DFT results

crystal	space group	method	remark	result
MgO(100) covered by SiC2N4(100)	-	r2SCAN+rVV10 with HSE06 band edges	-	ΔEv (SiC2N4 relative to MgO) 0.811 eV; ΔEc (SiC2N4 relative to MgO) -0.319 eV
Pmmn Cu3Al(001) on I4/mcm CuAl2(110)	-	r2SCAN+rVV10	-	W_sep 2.81 J/m^2; shortest interfacial contact distance 2.42 Å; CPD 0.232 eV
R-3m Ba2PCl(01-12) on R-3c Al2O3(0001), fit 3	-	r2SCAN+rVV10 with HSE06 band edges	-	ΔEv (Ba2PCl relative to Al2O3) 3.87 eV; ΔEc (Ba2PCl relative to Al2O3) -2.51 eV
Fm-3m Ag(100) on P4/mmm Ba2Nb5O9(001)	-	r2SCAN+rVV10	-	W_sep 1.18 J/m^2; shortest interfacial contact distance 2.53 Å; CPD 1.27 eV
P63/mmc MnAs(10-10) on I4/mmm La2O2Te(101)	-	r2SCAN+rVV10	-	shortest interfacial contact distance 3.22 Å; interface dipole barrier 1.89 eV
Hf3Sc on amorphous HfO2	-	r2SCAN with HSE06 band edges	a learned potential made the glass; doubtful	barrier height ΦBp 4.39 eV
zinc-blende BN(110) covered by CdP2(100)	-	r2SCAN+rVV10 with HSE06 band edges	-	ΔEv (CdP2 relative to BN) 2.25 eV; ΔEc (CdP2 relative to BN) -1.42 eV
HfCuSi2 (1 1 2) surface	#129	r²SCAN	-	electron work function 4.47 eV